Simulation summary

crystal  system  functional  remark  result
gas-phase reaction AsH2(OMe) → AsH3 + HCHO  -  PBE0-D3(BJ)  -  size of the imaginary frequency along the reaction coordinate at the transition state 1084 cm⁻¹; length of the C-H bond being cleaved at the first-order saddle point 1.300 Å; length of the As-O bond being cleaved at the first-order saddle point 2.163 Å; length of the incipient As-H bond at the first-order saddle point 1.740 Å
surface reaction SiH4(ads) + Cl(ads) → SiH3(ads) + HCl(ads) on Rh(111) bearing 6.0 preadsorbed Cl per nm²  cell cross-section 1.01 nm^2  rev-vdW-DF2  not checked against measurements; a pose with a barely broken bond is lower; an adsorbed state may be short-lived; it may split as it lands; a bond is so stretched that an adsorbate may be little more than its pieces  surface reaction energy ΔE, each adsorbate in its own cell -0.07 eV
isolated neutral He–Tl diatomic system  lowest electronic state found, head-on collision, vs. center-of-mass energy  scalar-relativistic LDA  not checked against measurements  distance of closest approach at 300 eV 0.490 Å; distance of closest approach at 1000 eV 0.3105 Å; distance of closest approach at 3000 eV 0.1884 Å
amorphous InGaZnO4 of low density (5.24 g/cm³)  O atom (bonded to 1 Ga and 2 Zn at 1.87 to 1.91 Å), defect-free, quenched sample 4  r2SCAN with semicore states  such values missed their lab check; a learned potential made the glass  ¹⁷O quadrupolar coupling constant C_Q 5.04 MHz
Ti on Mo's site beside O on S's site in free-standing monolayer 2H-MoS2  -  r2SCAN+rVV10  not checked against measurements  formation energy when neutral (from hcp Ti, O2 gas, bcc Mo and α-S) -2.01 eV
amorphous 1:3:6 indium-gallium-zinc oxide  O atom (neighbours Ga at 1.86 Å (which has 4 O), Ga at 1.93 Å (3 O), Zn at 1.93 Å (4 O); 2.73 Å from the defect) at an O vacancy (charge +1; the missing O was bonded to 2 Ga and 1 Zn; nearest metals Ga at 1.7 Å, Zn at 2.6 Å, Zn at 3.1 Å, Ga at 3.2 Å and Zn at 3.5 Å)  LAK on r2SCAN geometries  not checked against measurements; a learned potential made the glass; this form is never the stable one in HSE06  isotropic component of the ¹⁷O hyperfine tensor -82.0 MHz; ¹⁷O hyperfine principal value (smallest in magnitude) -74.0 MHz; principal ¹⁷O hyperfine coupling constant of intermediate magnitude -74.0 MHz; largest-magnitude principal component of the oxygen-17 hyperfine interaction -98.0 MHz
AlH(CH3)2F_ads → AlH(CH3)2_ads + F_ads on aluminum-terminated Al3Ta(110)  -  harmonic transition-state theory on optB88-vdW//rev-vdW-DF2  the same calculation in rev-vdW-DF2 missed its lab check on barriers  log10(kf/s⁻¹) at 200 °C 5.5; log10(kf/s⁻¹) at 300 °C 6.7; log10(kf/s⁻¹) at 400 °C 7.6; log10(k_rev/s⁻¹) at 300 °C, per site at unit coverages 11.0
the aqueous cleavage of the In-O bond of In(OH)F(H2O)-OIn(OH)2(H2O) (a cluster model of In2O3) by HF with H3O⁺  3 further explicit waters, etchant at 1 mol/L, its parts already together, an alternative to the lowest path found, a path on which the metal first binds the new group  LC-ωPBE-D3(BJ)/SMD//B3LYP-D4  this method missed its lab check; the metal has fewer neighbors than in many solids, so may react far more easily than its film; the metal may hold too few waters; ωB97M-V's barriers on metals are below measured ones; forms with a further bridge, which can be much lower, were left out  ΔG‡(25 °C, largest rise from reactants or any earlier minimum) 42.5 kJ/mol
gaseous VOF  name: fluorooxovanadium  B2GP-PLYP-D3(BJ)//ωB97X-D3(BJ)  not checked against measurements  adiabatic ionization energy (AIE) 8.57 eV; vertical electron affinity 1.37 eV; adiabatic electron affinity (AEA) 1.49 eV; vertical electron detachment energy of the anion 1.55 eV
interstitial O in amorphous In-Ga-Zn oxide (In:Ga:Zn = 1:1:4)  at a site where it rests at charge 0 as a peroxide ion, with O bonded to Ga at 1.87 Å, Zn at 2.01 Å, and O bonded to In at 2.10 Å, Ga at 2.16 Å, Fermi level at the conduction band minimum, against ½O2  DFT (r2SCAN)  a learned potential made the glass; not checked against measurements, and a related check on crystals missed; one site in one model; includes a lasting rearrangement of the glass  E_form, charge state -2 -1.78 eV
clean Pt(111)  reaction Mo(MeCp)(CO)2(NO) → Mo(MeCp)(CO)2* + NO* (Mo(MeCp)(CO)2(NO) = dicarbonyl(methylcyclopentadienyl)(nitrosyl)molybdenum), at a gas pressure of 10 Pa, in a 1.07 nm² simulation cell  transition-state theory on optB88-vdW//r2SCAN+rVV10  r2SCAN+rVV10 missed its lab check on sticking probabilities; its electronic state is in doubt; the product can fall back, so it assumes a further step that takes 1 s  log10 of the net rate per site in s⁻¹ at 150 °C, ignoring competing reactions 3.5; log10 of the net rate per site in s⁻¹ at 250 °C, ignoring competing reactions 2.7; log10 of the net rate per site in s⁻¹ at 350 °C, ignoring competing reactions 2.2; log10 of the net rate per site in s⁻¹ at 450 °C, ignoring competing reactions 1.8
silanol-terminated alpha-cristobalite SiO2 (101) surface, 4.9 OH nm⁻², all single silanols  etch step (*NH)2(*O)SiF + HF(g) + NH3(g) → (*NH)(*O)SiF2···*NH2 + NH3(g) (HF adding across the Si-N back bond, with NH3 as the proton's relay; NH in place of two of the site's O neighbours), 1.63 nm^2 surface supercell  r2SCAN+rVV10  -  d(Si–F) of the new bond in the product 1.62 Å; d(N–H) of the new bond in the product 1.02 Å
B19 MoIr  (001) single crystal, in-plane transport perpendicular to [010], fully diffuse surface scattering (p = 0)  r2SCAN + a Boltzmann size-effect model  not checked against measurements; its bulk resistivity comes from a calculation that missed its lab check; the phonons aren't converged  ρ_film (5 nm, 295 K) 17.0 μΩ cm; ρ_film (10 nm, 295 K) 14.3 μΩ cm; ρ_film (20 nm, 295 K) 12.7 μΩ cm
SiH2OC(CH3)(CHC(CH3)(O)) surface species on Ir(211)  -  r2SCAN+rVV10//rev-vdW-DF2  the same calculation in rev-vdW-DF2 missed its lab check; a pose with a barely broken bond is lower; some starts fell apart, so it may be short-lived  formation energy relative to CH4(g), H2O(g), SiH4(g) and H2(g) 1.59 eV
the gas-phase dissociation ReO(NH2)⁺ → ReO⁺ + NH2  -  ωB97M-V//ωB97X-D3(BJ)  not checked against measurements; a ground state's spin is unsure  ΔE of dissociation at 0 K 4.75 eV
1 ML H(fcc)/Ru(0001)  N atom (in NH2; bonded to 2 H, and to 2 Ru of the surface) of reacted NH (turned into NH2 (with H from the slab, on Ru)), surface coverage 0.99 nm⁻²  PBEsol ΔSCF on r2SCAN+rVV10 geometries  other products may be lower  N 1s binding energy (referenced to the Fermi level, calibrated to one measured line) 398.29 eV
amorphous SiN:H containing 20 at.% hydrogen (modeled as Si44N62H26)  one Ar atom, passing through the bottleneck of one cell (ring of 9 Si and 9 N), centred 1.69 Å from the nearest atom of the undeformed glass, tightest contact Ar to H at 2.23 Å  r2SCAN+rVV10  not checked against measurements; the glass is a bond-switching model  permeation barrier (highest point on the lowest-barrier path through the glass, relative to the free gas) 1.58 eV; activation energy for diffusion, from the most stable site to the top of the easiest path through the glass 1.89 eV; ZPE-corrected minus uncorrected permeation barrier 0.03 eV
second transition state in the aqueous cleavage of the Si-O bond of Si(OH)3-OSiH3 (a cluster model of SiO2) by water (helped by F⁻)  3 further explicit waters, etchant at 1 mol/L, associative path; at this point: Si-O breaks and H transfer  ωB97M-V/SMD//B3LYP-D4  -  WBI(Si–O_leaving) 0.37; q_IAO(central Si) 1.86 e; IAO charge on the leaving O -0.92 e
Ti at the Σ5 (210)[001] symmetric tilt grain boundary in bcc Mo  solute coverage 1.13 atoms/nm²  RPBE  the same calculation in r2SCAN missed its lab check; the solute's site lies off the boundary plane  impurity segregation energy at its preferred segregation site, relative to its preferred site in bulk molybdenum (negative if bound) 0.05 eV
amorphous 5:1:6 indium-gallium-zinc oxide  Zn atom (neighbours O at 1.95, 1.99, 2.01 and 2.06 Å; H at 1.86 Å; nearest metal Zn at 2.85 Å; 1.86 Å from the defect) at interstitial H (charge -1; as H on metal; nearest metals Zn at 1.9 Å, In at 2.0 Å, In at 2.2 Å, Zn at 3.2 Å and Ga at 3.3 Å)  HSE06 ΔSCF on r2SCAN geometries  not checked against measurements; a learned potential made the glass; usually not the lowest form at this charge; without the cell's charged background, about 0.2 eV higher per unit of positive charge  Zn 2p chemical shift in binding energy, referenced to the average of all Zn sites in the defect-free film -0.18 eV
bare TiN(100)  N atom (bonded to 2 N, and to Ti of the surface) of intact adsorbed benzotriazole, coverage 0.86 per nm²  r2SCAN+rVV10  -  shortest N-N bond distance 1.34 Å; N-N bond length (max) 1.37 Å; N(adsorbate)-Ti(surface) bond distance 2.18 Å; vertical distance above the highest heavy atom of the adsorbate-free surface 2.0 Å
gaseous MgClI  name: chloroiodomagnesium  r2SCAN-D4//ωB97X-D3(BJ)  not checked against measurements  adiabatic ionization energy (AIE) 9.58 eV; vertical electron affinity 0.55 eV; adiabatic electron affinity (AEA) 1.28 eV; vertical electron detachment energy of the anion 1.97 eV
gas-phase dissociative ionization e⁻ + BH2(OiPr) → BH(OiPr) + H⁺ + 2 e⁻  -  r2SCAN-D4//ωB97X-D3(BJ)  not checked against measurements  thermochemical reaction threshold ΔE(0 K) 17.81 eV
a single H adatom on Ni(100)  -  r2SCAN+rVV10  this method missed its lab check on barriers  lowest hopping diffusion barrier 0.082 eV